reduced-density amorphous InGaZnO$_4$ (ρ = 5.53 g cm⁻³), O atom (neighbours Ga at 1.89 Å (which has 5 O), Zn at 1.93 Å (4 O), Zn at 1.95 Å (4 O), Zn at 2.20 Å (5 O)), defect-free, quenched sample 3, 1 eV broadening, energy scale calibrated to ZnO's measured peak by r2SCAN with a full core hole (remark: such values missed their lab check; a learned potential made the glass) => O K-edge XANES onset energy at σ = 0.25 Mb 532.74 eV, E$_{centroid}$ (O K-edge XAS, 528–548 eV) 538.90 eV, O K-edge XAS peak position (1st of 4 peaks) 534.6 eV, absorption peak position E$_{peak}$ at the O K edge (peak 2 of 4) 539.0 eV, energy of the 3rd of 4 peaks in the O K-edge XAS spectrum 542.0 eV, energy of the 4th of 4 peaks in the oxygen K-edge X-ray absorption spectrum 545.5 eV